Crystal  Space group  System  Functional  Remark  Result
ordered Mg0.5Hg0.5S  #160  neutral Hg-site vacancy, 28-atom cell  DFT (PBE)  -  avg. 1NN radial relaxation around the defect (+ outward, − inward) -0.106 angstrom; displacement d_max of the most displaced host atom 0.204 angstrom
ordered Cd0.5Zn0.5O  #156  neutral Zn-site vacancy (site 3 of 3), 36-atom cell  DFT (PBE)  doubtful: the moment doesn't fit the electron count, so bands are partly filled on this k-mesh  total spin moment ms of the cell 1.244 μB; highest spin moment of any atom 0.187 μB
α-Bi2Pd (110) surface  #12  8.2 Å film  r2SCAN meta-GGA  -  workfunction 4.23 eV
MnS  Cmc21  neutral S vacancy, 32-atom cell  r2SCAN meta-GGA  -  total spin moment ms of the cell 0.000 μB; highest spin moment of any atom 4.207 μB